Calculated properties

compound  space group  case  theory  result
TiHfO₄  I4₁md, tetragonal  -  HSE06 hybrid DFT  calculated min. direct gap 4.230 eV
Al₄Se₃S₃  P1, triclinic  -  AM05  calculated band-gap energy 2.2 eV
Na2BiInTe4  P2/m  -  HSE12s  calculated min. direct gap 1.012 eV; reciprocal of the direction-averaged inverse hole effective mass 0.556 m₀
WCd₂MgN₄  I4̄2m, tetragonal  -  GGA-PBEsol  bulk modulus 129 GPa
Ca₂MgF₆  P3̄1m, trigonal  -  PET-MAD-S 1.6+D3(BJ) (machine-learned potential)  bulk modulus 82 GPa
AuIr₂Y₃  P4/mmm, tetragonal  -  TM  density of states N(E) averaged over approximately EF ± 0.2 eV 0.518 states/eV per atom
ZnMn₃C  Pm3̄m, cubic  biaxially strained by -2.4% in the (110) plane  MACE-MPA-0 (machine-learned potential)  energy relative to the unstrained structure 11.69 meV/atom; direction-averaged in-plane stress σip (positive for tension) -6.687 GPa
Al3B2P5  Imm2  -  MS1  ΔEf -0.5 eV per atom